First-principles data

With HSE06 ΔSCF on r2SCAN geometries, we obtain for the nearest metal to an H on metal at an O vacancy holding one H (charge -1; with two electrons trapped on metals) in a-In–Ga–Zn–O with cation ratio In:Ga:Zn = 5:1:6 (remark: not checked against measurements; a learned potential made the glass; most sites may ionize in a larger cell; some sites include a lasting rearrangement of the glass; most sites are probably less stable than at charge +1) a scatter (1σ) of the core-level In 3d binding-energy shift (over 8 sites where that is In) of 0.23 eV.

Calculations on the nearest metal to an H on metal at interstitial H (charge -1) in amorphous In-Ga-Zn oxide (In:Ga:Zn = 2:3:1) with r2SCAN ΔSCF (remark: not checked against measurements; a learned potential made the glass; some sites aren't minima in HSE06; some sites include a lasting rearrangement of the glass; most sites probably have a lower form) yield a scatter (1σ) of the core-level In 3d binding-energy shift (over 11 sites where that is In) of 0.34 eV.

With LAK ΔSCF on r2SCAN geometries, we obtain for the metal atom (of those within 4 Å) whose 1s level changes most at interstitial H (charge +1) in amorphous InZnO_x (In/Zn = 1/1) (remark: not checked against measurements; a learned potential made the glass; some sites include a lasting rearrangement of the glass) a scatter (1σ) of the core-level In 3d binding-energy shift (over 14 sites where that is In) of 0.15 eV.

With LAK ΔSCF on r2SCAN geometries, we obtain for a metal with a share of the trapped electrons at an O vacancy holding one H (charge -1; with two electrons trapped on metals) in amorphous InGaO_x (In/Ga = 1/5) (remark: not checked against measurements; a learned potential made the glass; some sites may ionize in a larger cell; some sites include a lasting rearrangement of the glass; most sites are probably less stable than at charge +1) a scatter (1σ) of the core-level In 3d binding-energy shift (over 13 sites where that is In) of 0.31 eV.